Computed values

1. Zr$_{4}$NiS$_{8}$ (C2/m, No. 12), neutral vacant S site (site 3 of 3), 26-atom cell, from the pure elements: DFT (r2SCAN) formation energy 3.74 eV